r2SCAN meta-GGA predicts that Ir3 La2 Ru1 in P6$_3$/mmc, no. 194 has a N(E) within ~0.4 eV of E$_F$ of 0.741 states/eV per atom.
r2SCAN meta-GGA gives Zn$_\text{Co}$ in Co2 Pd1 Sc3 in P4/mmm, no. 123 (1-in-8 replacement) a N(E) within ~0.4 eV of E$_F$ of 0.449 states/eV per atom, an electron spin polarization in an energy window around E$_F$ of 22.48 % and a maximum site-projected spin moment of 1.337 μ_B.
HSE06 hybrid DFT gives Si4 Ti1 V1(001) in C2/m, no. 12 (film 14.2 angstroms in thickness) an electron work function of 4.32 eV.
MACE-MPA-0 (machine-learned potential) gives Hg1 Pb1 Se5 Sn3 in Cm, no. 8 (remark: doubtful: the cell and its end members may not have kept one structure) an energy of mixing ΔE$_{mix}$ (reference states: Sn$_4$HgSe$_5$ and Pb$_4$HgSe$_5$, both in space group C2/m) of 1.616 meV/atom.
r2SCAN+rVV10+SOC predicts that Hf2 Ir1 N1 Zr1(110) in Cmcm, no. 63 (film 12.4 angstroms in thickness) has a N(E) within ~0.2 eV of E$_F$ of 0.585 states/eV per atom.
HSE06 hybrid DFT gives Mn substituting for Ti (14-fold site) in Ti3SiC in Cmcm (1 in 18) (remark: doubtful) a ΔE$_{sub}$ of 1.61 eV.
TM gives Al4 As2 Cd1 Sb2 Se1 in Pm, no. 6 a heat of formation of -0.26 eV/atom.
MS1 gives Bi$_\text{Sn}$ in Hg1 Sn2 Sr4 in R$\bar{3}$m, no. 166 (1-in-8 replacement) a maximum site-projected spin moment of 0.021 μ_B.